Rb2NiF4 (space group I4/mmm) was studied in r²SCAN (on a learned potential's structures, which DFT didn't relax again where its forces were small, with any size correction from that potential's own relaxations) (remark: here with no correction for the supercell's size), where its migration barrier for F by vacancies in all three directions equals 1.195 eV.

PdSnF6 (space group R-3) was studied in r²SCAN (on a learned potential's structures, which DFT didn't relax again where its forces were small, with any size correction from that potential's own relaxations) (remark: here with no correction for the supercell's size), where its migration barrier for F by vacancies in all three directions equals 1.441 eV.

MgNi2F6 (space group P-31m) was studied in r²SCAN (on a learned potential's structures, which DFT didn't relax again where its forces were small, with any size correction from that potential's own relaxations), where its migration barrier for F by vacancies in all three directions equals 1.028 eV.